harmonic transition-state theory on r2SCAN+rVV10//rev-vdW-DF2 gives the elementary step AlH3(N(CH3)3)(ads) → AlH3(ads) + N(CH3)3(ads) on Ru(0001) bearing an O precoverage of 9.8 nm⁻² (slab cell with a surface area of 1.02 nm²) (remark: the same calculation in rev-vdW-DF2 missed its lab check on clean surfaces' barriers; the barrier may be too high, as the path starts above the reactants' lowest state; any barrier to entering the layer is left out; may be too fast, as any rise to the separated fragments isn't counted) a decadic logarithm of the reactive sticking coefficient at 300 °C in the absence of blocking by the layer of 0.0. harmonic transition-state theory on RPBE//rev-vdW-DF2 predicts that CH3CH2OH* dissociation to CH2CH2OH* + H* on CH2CHCH2/Mo(110) with 2.7 CH2CHCH2 species/nm² (slab cell with a surface area of 1.12 nm²) (remark: any barrier to entering the layer is left out) has a decadic logarithm of the reactive sticking coefficient at 300 °C in the absence of blocking by the layer of -14.0.